Calculated properties

We ran DFT (r2SCAN) on an O atom (bonded to 1 Ga and 2 Zn; 3.75 Å from the defect) at an O vacancy holding two H (charge +2; as one H on metal and a hydroxyl; the missing O was bonded to 1 Ga and 2 Zn; nearest metals Ga at 1.8 Å, Zn at 2.5 Å, Zn at 2.8 Å, In at 3.1 Å and Ga at 3.7 Å) in a-InGaZnO4 (low density, 4.75 g/cc) (remark: not checked against measurements; a learned potential made the glass; without the cell's charged background, about 0.2 eV higher per unit of positive charge; with the core hole its sign may differ) and found that its initial-state O 1s binding energy relative to the average for oxygen in the defect-free film is -0.14 eV and its initial-state O 1s core-level shift (CLS) from the same atom's binding energy in the pristine structure is 0.26 eV.